Calculated properties

DFT-PBEsol run on TiCo, (001) thin film, roughly 8 Å in thickness, outermost Co sites occupied by Ir finished: mean distance to the nearest neighbour = 2.464 Å, height between the outermost atoms = 6.450 Å, distance from a replaced site to the nearest atom of the rest of the film = 2.441 Å
DFT (r2SCAN) run on TaIrZn2(1 1 0) surface (space group F-43m), 10.9-Å-thick slab finished: surface energy = 2.03 J/m²
DFT (r2SCAN) run on Ag6SnSb (space group P4/mmm) finished: density of states within about 0.4 eV of the Fermi level = 0.265 states/eV per atom
DFT (r2SCAN) run on OsAl (space group Pm-3m), (110) surface, 10.6 Å film finished: density of states within about 0.2 eV of the Fermi level = 0.854 states/eV per atom
TM run on U2Ir2In (space group P4/mbm), (100) surface, 3.8 Å film finished: density of states within about 0.2 eV of the Fermi level = 1.535 states/eV per atom, spin polarisation near the Fermi level = 47.89 %, largest spin moment on one atom = 2.162 μB
hybrid DFT (HSE06) run on Au3Ag7In2 (space group P2/m), Zn-on-In substitution (Zn_In), 1 out of 4 finished: density of states within about 0.4 eV of the Fermi level = 0.238 states/eV per atom
r²SCAN+rVV10 run on Tl2ZrBr6 (space group R-3), 2D sheet, 3 layers thick finished: mean distance to the nearest neighbour = 2.780 Å, height between the outermost atoms = 14.86 Å, mean spacing of the layers = 5.881 Å
r²SCAN+D3(BJ)-ATM run on Ba5Bi2O2(0 1 0) surface (space group C2/m), 11.1-Å-thick slab finished: computed smallest direct gap = 0.280 eV
DFT-PBEsol run on Y6RhIn2 (space group P-62m), neutral Y vacancy (V_Y) (14-fold site), supercell size: 27 atoms finished: density of states within about 0.4 eV of the Fermi level = 1.177 states/eV per atom
r²SCAN+rVV10 run on Fe2CoNi3(1 0 0) surface (space group Cmmm), 5.2-Å-thick slab finished: largest spin moment on one atom = 3.274 μB
DFT-PBEsol run on MnRe3Au4Ga8 (space group Fmm2) finished: formation energy = 0.01 eV per atom
hybrid DFT (HSE06) run on Ir2Ni, (001) thin film, film thickness ~12 Å, {110}-oriented with respect to the parent cubic axes, Pd in place of the outermost Ir finished: density of states within about 0.2 eV of the Fermi level = 0.743 states/eV per atom
DFT (r2SCAN) run on BaYPt2P2(11-20) surface (space group P-3m1), 8.2-Å-thick slab finished: work function = 3.64 eV
DFT (r2SCAN) run on V4MnIr5 (space group P4/mmm) (remark: doubtful) finished: largest spin moment on one atom = 3.566 μB
MACE-MPA-0 (machine-learned potential) run on In3AlGaPAs4 (space group C2) finished: bulk modulus = 61 GPa
hybrid DFT (HSE06) run on YPdZn(10-10) surface (space group P-62m), 18.7-Å-thick slab finished: density of states within about 0.2 eV of the Fermi level = 0.617 states/eV per atom
DFT (r2SCAN) run on Zr3TaW8 (space group P3m1) finished: density of states within about 0.4 eV of the Fermi level = 0.499 states/eV per atom, shear modulus (Hill average) = 91.12 GPa, Young's modulus (Hill average) = 241.7 GPa, energy of mixing from TaW2 and ZrW2 in the P63/mmc structure = -8.349 meV/atom, Poisson's ratio (Hill average) = 0.326, longitudinal speed of sound in a polycrystal = 4.918 km/s
DFT (r2SCAN) run on Nb7Mo5 (space group Cmmm), W-on-Mo substitution (W_Mo) (next to 4 Mo and 4 Nb), 1 out of 10 finished: density of states within about 0.4 eV of the Fermi level = 0.818 states/eV per atom
DFT (r2SCAN) run on MgScZr2, (110) thin film, roughly 9 angstroms thick finished: density of states within about 0.2 eV of the Fermi level = 1.381 states/eV per atom
DFT (r2SCAN) run on La3Mn2Sb3O14 (space group R-3m) finished: largest spin moment on one atom = 4.396 μB
mBEEF run on BaHfAs2(11-20) surface (space group R-3m), 8.0-Å-thick slab finished: ionization energy = 3.55 eV
DFT-PBEsol run on Sr2Pd3Ge (space group R-3m), neutral Ge antisite on the Pd site (Ge_Pd), supercell size: 24 atoms finished: density of states within about 0.4 eV of the Fermi level = 0.442 states/eV per atom
optB88-vdW run on TiSi3O8 (space group C2), neutral O vacancy (V_O) (site 1 of 4), supercell size: 24 atoms finished: computed widest gap near the Fermi level = 4.035 eV, computed gap between filled and empty levels = 4.035 eV
DFT (r2SCAN) run on Pd12AuSn3 (space group P4/mmm), neutral Pd vacancy (V_Pd) (site 2 of 5), 32-atom host supercell, chemical potentials taken from the elemental phases finished: formation energy = 1.20 eV